| Formula | Symmetry | Theory | Result |
|---|---|---|---|
| Hf3CoCu2Al3 | P-62m | r2SCAN | electrons per atom (filled shells, Hf 5d) 3.1; band centre from the Fermi level (filled shells, Hf 5d) -2.08 eV; electrons per atom (filled shells, Co 3d) 8.0; band centre from the Fermi level (filled shells, Co 3d) -1.65 eV; electrons per atom (filled shells, Cu 3d) 9.6; band centre from the Fermi level (filled shells, Cu 3d) -3.66 eV |
| Mg$_{4}$TaPd$_{5}$ | #123 | r2SCAN | electrons per atom (filled shells, Ta 5d) 4.0; band centre from the Fermi level (filled shells, Ta 5d) -2.40 eV; electrons per atom (filled shells, Pd 4d) 9.5; band centre from the Fermi level (filled shells, Pd 4d) -3.45 eV |
| La$_{2}$NiPtSi$_{4}$ | #38 | r2SCAN | electrons per atom (filled shells, La 5d) 2.3; band centre from the Fermi level (filled shells, La 5d) -2.73 eV; electrons per atom (filled shells, La 4f) 0.2; band centre from the Fermi level (filled shells, La 4f) -2.13 eV; electrons per atom (filled shells, Ni 3d) 8.9; band centre from the Fermi level (filled shells, Ni 3d) -1.91 eV |
| NaYbP2O7 | P21/c | r2SCAN | electrons per atom (filled shells, O 2p) 5.0; band centre from the valence band top (filled shells, O 2p) -2.85 eV |
| La$_{3}$N$_{2}$I$_{3}$ | #63 | r²SCAN+rVV10 | electrons per atom (filled shells, I 5p) 5.2; band centre from the valence band top (filled shells, I 5p) -2.65 eV |
| Ga$_{3}$AsTe$_{3}$ | #8 | r²SCAN+rVV10 | electrons per atom (filled shells, Ga 4s) 1.1; band centre from the Fermi level (filled shells, Ga 4s) -7.77 eV; electrons per atom (filled shells, Ga 4p) 1.9; electrons per atom (filled shells, As 4s) 1.5; band centre from the Fermi level (filled shells, As 4s) -11.89 eV; electrons per atom (filled shells, As 4p) 3.6 |
| La$_{3}$TeO$_{7}$ | #63 | r2SCAN | electrons per atom (filled shells, La 5d) 1.1; band centre from the Fermi level (filled shells, La 5d) -4.36 eV; electrons per atom (filled shells, La 4f) 0.2; band centre from the Fermi level (filled shells, La 4f) -3.39 eV; electrons per atom (filled shells, Te 5s) 1.2; band centre from the Fermi level (filled shells, Te 5s) -9.77 eV |
| Lu(OH)$_{2}$Cl | #11 | r²SCAN+rVV10 | electrons per atom (filled shells, H 1s) 0.3; band centre from the valence band top (filled shells, H 1s) -5.72 eV; electrons per atom (filled shells, Cl 3p) 5.5; band centre from the valence band top (filled shells, Cl 3p) -1.48 eV |
| Ag3TeS4 | I-42m | r²SCAN+rVV10 | electrons per atom (filled shells, Ag 4d) 9.8; band centre from the Fermi level (filled shells, Ag 4d) -3.73 eV; electrons per atom (filled shells, Te 5s) 1.8; band centre from the Fermi level (filled shells, Te 5s) -12.61 eV; electrons per atom (filled shells, Te 5p) 3.1; electrons per atom (filled shells, S 3p) 4.7 |
| HfZrRhCu | #38 | r2SCAN | electrons per atom (filled shells, Cu 3d) 9.6; band centre from the Fermi level (filled shells, Cu 3d) -3.73 eV |
| Ni9MnVNb | #160 | r2SCAN | electrons per atom (filled shells, Nb 4d) 4.4; band centre from the Fermi level (filled shells, Nb 4d) -3.66 eV; electrons per atom (filled shells, V 3d) 3.9; band centre from the Fermi level (filled shells, V 3d) -2.70 eV; electrons per atom (filled shells, Mn 3d) 5.6; band centre from the Fermi level (filled shells, Mn 3d) -2.96 eV |
| NaLiSn$_{2}$I$_{6}$ | #146 | r²SCAN+rVV10 | electrons per atom (filled shells, Sn 5s) 2.0; band centre from the valence band top (filled shells, Sn 5s) -5.90 eV; electrons per atom (filled shells, Sn 5p) 1.7; electrons per atom (filled shells, I 5p) 5.4; band centre from the valence band top (filled shells, I 5p) -2.44 eV |